Relaxed structures from a DFT study of interstitial H near the interface of Al2SiO5 on GaN(0001)

They can include metastable forms and reference structures, such as a clean host or a free molecule. Learned potentials proposed many of the starting structures, and made any amorphous part.

A periodic cell (Al60Ga150H9N150O152Si30, net moment 1 μB), relaxed in HSE06:
551
Lattice="11.037 11.47 0 -11.92 11.47 0 0.5053 -0.5656 23.5528" pbc="T T T"
N -8.336 12.396 0.04
N 3.143 12.396 0.039
N 0.466 1.663 0.068
N 2.693 3.964 0.1
N -3.407 5.551 0.086
N -1.197 7.846 0.077
N -4.245 8.602 0.056
N 7.234 8.602 0.057
N -10.487 10.137 0.053
N 0.992 10.136 0.053
N -2.101 10.871 0.086
N 9.377 10.871 0.085
N 0.025 13.134 0.072
N 2.252 15.434 0.1
N -3.848 17.022 0.086
N -1.64 19.317 0.075
Ga 3.634 7.535 0.542
Ga -3.463 12.196 0.499
Ga 8.014 12.195 0.499
Ga -6.538 12.964 0.501
Ga 4.941 12.964 0.499
Ga 3.192 19.005 0.542
Ga 1.417 5.299 0.638
Ga -1.608 6.006 0.623
Ga -4.788 6.823 0.632
Ga -5.633 9.831 0.568
Ga 5.846 9.832 0.567
Ga -8.664 10.557 0.6
Ga 2.816 10.557 0.6
Ga -4.35 15.202 0.551
Ga 7.129 15.202 0.55
Ga -7.414 15.985 0.588
Ga 4.066 15.985 0.587
Ga 0.976 16.769 0.638
Ga -2.05 17.477 0.622
Ga -5.229 18.292 0.633
Ga -0.796 3.003 0.651
Ga 0.585 8.331 0.665
Ga -2.546 9.081 0.73
Ga -11.814 11.38 0.724
Ga -0.335 11.379 0.725
Ga -9.68 13.663 0.698
Ga 1.8 13.663 0.699
Ga -1.237 14.474 0.652
Ga 0.142 19.802 0.665
Ga -2.987 20.552 0.73
N -3.882 3.74 2.518
N -7.864 7.562 2.538
N 3.615 7.562 2.538
N -5.633 9.881 2.532
N 5.846 9.881 2.532
N -3.451 12.16 2.482
N 8.027 12.159 2.482
N -6.525 12.916 2.482
N 4.954 12.915 2.481
N -4.323 15.21 2.519
N -0.791 2.98 2.597
N 1.426 5.296 2.588
N -1.655 6.039 2.578
N -4.758 6.809 2.587
N 0.561 8.333 2.596
N -2.534 9.1 2.644
N -8.723 10.618 2.561
N 2.757 10.618 2.56
N -11.826 11.379 2.64
N -0.347 11.379 2.641
N -9.629 13.662 2.621
N 1.85 13.663 2.621
N -1.233 14.45 2.597
N -7.411 15.968 2.558
N 4.068 15.968 2.557
N 0.984 16.766 2.588
N -2.097 17.51 2.578
N -5.2 18.279 2.588
N 0.119 19.804 2.596
N -2.975 20.571 2.645
Ga -2.57 2.468 3.175
Ga 2.749 3.998 3.198
Ga -0.337 4.767 3.217
Ga -3.435 5.525 3.185
Ga -6.535 6.289 3.174
Ga 4.944 6.288 3.175
Ga 1.884 7.062 3.237
Ga -1.206 7.817 3.235
Ga -4.325 8.593 3.208
Ga 7.154 8.593 3.208
Ga -7.4 9.34 3.179
Ga 4.079 9.34 3.179
Ga -10.476 10.116 3.24
Ga 1.003 10.116 3.239
Ga -2.131 10.899 3.227
Ga 9.348 10.899 3.228
Ga -5.206 11.657 3.171
Ga 6.272 11.657 3.17
Ga -8.276 12.395 3.2
Ga 3.203 12.395 3.199
Ga -3.012 13.938 3.176
Ga -6.088 14.699 3.165
Ga 5.391 14.698 3.163
Ga 2.309 15.468 3.197
Ga -0.779 16.238 3.217
Ga -3.877 16.995 3.185
Ga 1.442 18.534 3.237
Ga -1.648 19.287 3.236
Ga 0.526 1.701 3.253
Ga 0.085 13.171 3.253
N -2.555 2.464 5.132
N -3.431 5.525 5.142
N -6.532 6.291 5.133
N 4.947 6.291 5.135
N -7.406 9.352 5.143
N 4.072 9.351 5.144
N -5.2 11.653 5.133
N 6.279 11.653 5.132
N -2.997 13.934 5.133
N -6.086 14.701 5.124
N 5.393 14.701 5.123
N -3.873 16.995 5.143
N 0.538 1.696 5.198
N 2.744 3.99 5.156
N -0.335 4.76 5.162
N 1.87 7.063 5.181
N -1.21 7.83 5.18
N -4.322 8.595 5.159
N 7.157 8.594 5.16
N -10.49 10.123 5.187
N 0.989 10.122 5.185
N -2.115 10.892 5.172
N 9.364 10.892 5.173
N -8.288 12.402 5.158
N 3.191 12.401 5.156
N 0.097 13.166 5.197
N 2.303 15.46 5.155
N -0.776 16.231 5.162
N 1.428 18.535 5.181
N -1.652 19.301 5.181
Ga 0.095 -0.089 5.83
Ga 2.312 2.21 5.81
Ga -0.792 2.978 5.787
Ga -3.881 3.737 5.765
Ga 4.511 4.51 5.772
Ga 1.432 5.272 5.794
Ga -1.661 6.037 5.776
Ga -4.771 6.801 5.766
Ga 6.708 6.801 5.768
Ga -7.834 7.569 5.795
Ga 3.644 7.569 5.796
Ga 0.556 8.342 5.826
Ga -2.554 9.1 5.793
Ga 8.924 9.101 5.795
Ga -5.649 9.868 5.788
Ga 5.829 9.868 5.788
Ga -8.722 10.62 5.819
Ga 2.757 10.619 5.818
Ga -0.346 11.38 5.827
Ga -3.438 12.161 5.793
Ga 8.041 12.161 5.793
Ga -6.527 12.926 5.779
Ga 4.951 12.926 5.777
Ga 1.871 13.68 5.808
Ga -1.233 14.448 5.786
Ga -4.323 15.207 5.766
Ga 4.07 15.981 5.769
Ga 0.992 16.743 5.792
Ga -2.103 17.508 5.775
Ga 0.114 19.813 5.827
N -0.783 2.978 7.736
N -3.879 3.734 7.718
N 4.503 4.512 7.725
N 1.436 5.276 7.741
N -1.648 6.039 7.718
N -4.775 6.799 7.717
N 6.704 6.799 7.719
N -7.833 7.567 7.74
N 3.644 7.565 7.742
N -2.549 9.096 7.746
N 8.929 9.097 7.749
N -5.654 9.871 7.742
N 5.825 9.871 7.742
N -3.425 12.159 7.743
N 8.054 12.16 7.742
N -6.538 12.934 7.727
N 4.941 12.934 7.724
N -1.224 14.449 7.736
N -4.319 15.204 7.72
N 4.062 15.983 7.722
N 0.996 16.748 7.739
N -2.091 17.512 7.717
N 0.087 -0.093 7.794
N 2.305 2.206 7.78
N 0.567 8.359 7.778
N -8.731 10.618 7.784
N 2.747 10.616 7.783
N -0.353 11.375 7.79
N 1.866 13.675 7.776
N 0.125 19.831 7.779
Ga -3.428 5.535 8.303
Ga -5.205 11.667 8.344
Ga 6.274 11.668 8.342
Ga -0.767 16.235 8.347
Ga -3.869 17.004 8.306
Ga 0.523 1.699 8.39
Ga -2.543 2.476 8.371
Ga 2.752 4.006 8.389
Ga -0.327 4.761 8.353
Ga -6.535 6.283 8.396
Ga 4.944 6.282 8.397
Ga 1.888 7.059 8.386
Ga -1.205 7.825 8.358
Ga -4.325 8.582 8.357
Ga 7.153 8.582 8.359
Ga -7.409 9.331 8.424
Ga 4.069 9.329 8.425
Ga -2.13 10.869 8.418
Ga 9.348 10.871 8.421
Ga -8.279 12.395 8.407
Ga 3.2 12.394 8.405
Ga 0.084 13.167 8.383
Ga -2.985 13.945 8.371
Ga -6.097 14.72 8.362
Ga 5.38 14.72 8.358
Ga 2.311 15.476 8.386
Ga 1.448 18.532 8.384
Ga -1.647 19.296 8.361
Ga -10.489 10.141 8.468
Ga 0.99 10.139 8.467
N -3.405 5.548 10.229
N -3.846 17.016 10.232
N -2.529 2.494 10.331
N -0.311 4.756 10.303
N 1.893 7.055 10.318
N -1.172 7.812 10.293
N -4.336 8.569 10.296
N 7.141 8.569 10.299
N -5.21 11.697 10.268
N 6.269 11.699 10.264
N 0.067 13.162 10.345
N -2.967 13.961 10.333
N -6.102 14.737 10.31
N 5.373 14.737 10.306
N -0.75 16.234 10.295
N 1.456 18.53 10.316
N -1.613 19.284 10.299
N 0.505 1.696 10.355
N 2.74 4.007 10.359
N -6.54 6.26 10.355
N 4.939 6.259 10.355
N -7.41 9.303 10.378
N 4.069 9.3 10.378
N -2.168 10.86 10.395
N 9.308 10.863 10.4
N -8.28 12.391 10.376
N 3.2 12.387 10.374
N 2.298 15.476 10.355
N -10.501 10.176 10.482
N 0.977 10.173 10.482
Ga -3.881 3.796 10.849
Ga -1.648 6.04 10.844
Ga -2.09 17.51 10.847
Ga 2.288 2.207 10.884
Ga -4.76 6.778 10.882
Ga 6.718 6.777 10.883
Ga 0.579 8.324 10.939
Ga -5.635 9.883 10.895
Ga 5.843 9.887 10.894
Ga -6.515 12.939 10.937
Ga 4.962 12.939 10.934
Ga 1.848 13.675 10.879
Ga -1.209 14.482 10.95
Ga -4.318 15.263 10.857
Ga 0.993 16.776 10.946
Ga 0.141 19.797 10.939
Ga -0.778 3.009 10.973
Ga 4.499 4.508 11.039
Ga 1.43 5.303 10.955
Ga -2.568 9.02 10.992
Ga 8.909 9.022 10.995
Ga -0.435 11.411 11.038
Ga 11.043 11.412 11.042
Ga -3.479 12.183 10.954
Ga 7.996 12.19 10.957
Ga 4.057 15.977 11.038
Ga -7.84 7.525 11.105
Ga 3.635 7.522 11.104
Ga -8.665 10.598 11.108
Ga 2.813 10.595 11.107
H -2.447 8.667 12.479
H -2.898 20.135 12.481
O -5.48 10.319 12.613
O 6.001 10.356 12.604
O 2.236 2.092 12.746
O -3.909 3.834 12.697
O -1.686 5.673 12.688
O -4.63 6.409 12.668
O 0.95 8.188 12.749
O 1.8 13.551 12.74
O -4.335 15.292 12.707
O -2.128 17.132 12.695
O -5.076 17.871 12.669
O 0.522 19.674 12.749
O -3.597 12.526 12.825
O 7.901 12.567 12.825
O -6.464 13.295 12.799
O 5.012 13.296 12.794
O -0.749 14.66 12.829
O 0.752 16.953 12.846
O -0.396 0.386 12.894
O -0.371 3.163 12.879
O 4.16 4.165 12.912
O 1.178 5.457 12.857
O 3.556 7.073 12.881
O -8.189 10.483 12.88
O 3.287 10.457 12.879
O -0.841 11.86 12.893
O 3.712 15.635 12.91
O 3.127 18.562 12.886
Al -4.806 13.727 13.416
Al 6.667 13.741 13.413
Al 0.615 1.783 13.511
Al -0.345 4.836 13.485
Al -3.283 5.432 13.495
Al 0.177 13.256 13.502
Al -0.76 16.32 13.468
Al -3.728 16.907 13.503
Al -8.053 13.718 13.599
Al 3.424 13.709 13.599
Al 2.152 6.648 13.786
Al 1.719 18.14 13.785
Al -2.415 11.661 13.89
Al 9.059 11.67 13.877
O -3.334 10.087 14.005
O 8.137 10.109 13.996
Si -5.018 10.067 14.094
Si 6.452 10.087 14.087
Si 0.551 8.816 14.181
Si 0.113 20.3 14.18
Al -5.12 7.038 14.272
Al 6.361 7.054 14.268
Si 4.284 4.772 14.44
O 1.332 10.199 14.447
Si -8.609 10.816 14.381
Si 2.863 10.803 14.376
H -2.214 13.877 14.404
Si 3.833 16.235 14.439
O -0.983 8.872 14.483
O -10.135 10.206 14.454
O -1.423 20.376 14.464
O -3.346 7.03 14.607
O -5.522 8.641 14.631
O 5.943 8.657 14.605
O 3.009 12.371 14.648
O -3.787 18.534 14.592
O -8.462 12.384 14.661
O 5.56 5.616 14.831
Al -2.644 8.63 14.848
Al 8.839 8.655 14.834
O 5.117 17.069 14.828
O -2.705 4.479 14.861
O -3.224 16.003 14.922
O 2.953 5.506 15.095
O 1.161 7.535 15.071
O -4.777 13.844 15.092
O 6.662 13.881 15.085
O -7.808 14.728 15.129
O 3.644 14.725 15.129
O 2.511 16.987 15.094
O 0.708 19.011 15.068
O 0.783 1.715 15.183
O -5.43 11.172 15.164
O 6.038 11.187 15.161
O 0.325 13.183 15.178
O -0.741 16.724 15.242
O -0.283 5.255 15.263
O -2.176 12.089 15.525
O 9.27 12.242 15.454
O -7.917 10.293 15.835
O 3.554 10.286 15.832
Si -1.711 4.761 16.025
Si -2.158 16.241 16.029
Al 0.111 6.756 16.428
O -2.867 9.209 16.425
O 8.618 9.254 16.404
Al -0.345 18.235 16.43
Al 1.09 0.853 16.581
Al -6.298 11.085 16.646
Al 5.171 11.098 16.644
Al 0.622 12.293 16.564
Si -5.222 13.895 16.585
Si 6.231 13.909 16.582
Al -8.251 13.858 16.728
Al 3.188 13.87 16.737
O -6.588 12.978 16.835
O 4.867 12.989 16.838
O -1.812 14.856 16.845
O -1.376 3.375 16.852
O -10.689 10.605 16.889
O 0.777 10.581 16.884
O 1.757 3.517 16.961
Al 2.777 5.031 16.959
O -1.785 6.109 16.957
Al 9.05 12.834 17.006
O 1.322 14.982 16.951
Al 2.331 16.512 16.959
O -2.199 17.599 16.958
Al -2.428 12.747 17.05
O -5.313 15.341 17.233
O 6.15 15.356 17.232
O -9.205 12.464 17.306
O 2.247 12.454 17.294
O 1.475 6.184 17.414
O -0.306 8.151 17.393
Al -8.811 10.646 17.386
Al 2.661 10.64 17.381
O 1.022 17.658 17.411
O -0.744 19.645 17.382
O -4.129 13.067 17.549
O 7.337 13.088 17.534
Al 0.227 3.251 17.696
O 4.007 3.873 17.737
O 3.901 6.6 17.696
Al -0.217 14.712 17.68
O 3.554 15.35 17.745
O 3.447 18.076 17.699
O -4.772 6.768 17.755
O 6.721 6.767 17.754
Si -3.33 9.676 17.84
Si 8.152 9.707 17.823
O -4.934 10.123 17.777
O 6.54 10.137 17.767
O -0.168 1.399 17.876
O -0.622 12.85 17.877
Si 0.409 9.418 17.969
Si -0.034 20.91 17.967
Al -3.048 6.719 18.23
O 2.038 9.049 18.183
O -9.443 9.06 18.189
O -7.255 10.798 18.206
O 4.216 10.8 18.204
O 8.933 11.195 18.225
Al -3.474 18.205 18.229
O -2.541 11.164 18.251
Al 2.425 7.318 18.449
Al 1.97 18.795 18.448
Si -6.165 6.888 18.534
Si 5.325 6.887 18.53
Al -6.366 15.542 18.598
Al 5.103 15.544 18.602
O -3.027 8.425 18.828
O 8.459 8.447 18.803
O -0.596 15.556 19.148
O -0.164 4.102 19.155
Al -6.036 10.05 19.22
Al 5.443 10.052 19.212
O -0.214 10.187 19.208
Al 10.314 11.629 19.247
O -0.666 21.678 19.202
O -2.645 5.304 19.277
O -6.514 8.296 19.28
O 4.972 8.296 19.27
Al -1.153 11.605 19.267
O -3.07 16.778 19.267
Al -4.383 13.2 19.41
Al 7.096 13.2 19.397
O -2.313 2.541 19.461
O -2.755 14.01 19.47
O 5.373 5.574 19.556
O 5.75 14.283 19.649
O 4.922 17.045 19.559
Si -1.711 4.085 19.664
O -5.729 14.283 19.651
Si -2.143 15.554 19.657
O -4.822 11.549 19.986
O 6.656 11.55 19.98
O 2.07 6.956 20.052
O 1.627 18.427 20.052
O -0.79 0.903 20.901
O -1.229 12.368 20.908
O -6.131 10.014 21.08
O 5.347 10.015 21.074
O 1.418 2.569 21.326
O -1.345 3.813 21.291
O 2.322 4.726 21.325
O -2.088 7.297 21.321
O -10.178 11.095 21.318
O 1.299 11.095 21.319
O 7.222 13.455 21.348
O 0.979 14.038 21.329
O -1.781 15.286 21.287
O 1.88 16.196 21.326
O -2.53 18.77 21.316
O -5.132 7.488 21.36
O 6.348 7.489 21.359
O -8.558 9.036 21.379
O 2.921 9.036 21.379
O -3.447 9.838 21.355
O 8.03 9.838 21.353
O -4.257 13.456 21.353
O -7.313 14.092 21.428
O 4.165 14.092 21.426
Al -2.041 2.143 21.534
Al -5.823 5.87 21.519
Al 5.658 5.871 21.517
O 0.299 6.032 21.49
Si 2.406 6.356 21.503
O 4.043 6.678 21.513
Al -6.877 8.431 21.542
Al 4.603 8.433 21.543
O 0.23 8.647 21.471
Si -4.727 10.788 21.485
Si 6.75 10.789 21.48
Al -2.481 13.618 21.532
Si -5.683 14.408 21.524
Si 5.796 14.406 21.519
O -5.232 15.95 21.511
O 6.245 15.949 21.509
O -0.143 17.503 21.49
Si 1.962 17.827 21.503
O 3.599 18.148 21.515
O -0.213 20.119 21.468
Al 0.464 4.233 21.595
Al 0.025 15.703 21.597
Al -3.554 8.124 21.71
Al 7.925 8.126 21.713
Al 0.83 0.991 21.766
Al 3.048 3.208 21.808
Si -9.962 9.59 21.832
Si 1.517 9.59 21.833
Al 0.392 12.462 21.772
Al 2.608 14.679 21.809
Si -0.603 7.315 21.877
Si -1.046 18.787 21.874
H -2.94 5 22.62
H -1.59 10.225 22.622
H 9.888 10.225 22.621
H -7.884 11.832 22.575
H 3.594 11.832 22.574
H -3.382 16.47 22.62
N -4.745 11.125 23.256
N 6.733 11.125 23.253
N -2.013 1.931 23.432
N 2.312 6.524 23.38
N -2.454 13.403 23.431
N -5.607 14.16 23.426
N 5.872 14.16 23.424
N 1.869 17.994 23.381
N 0.21 4.172 23.529
N -6.009 5.715 23.541
N 5.47 5.715 23.54
N -6.852 8.74 23.505
N 4.627 8.74 23.504
N -0.231 15.642 23.53
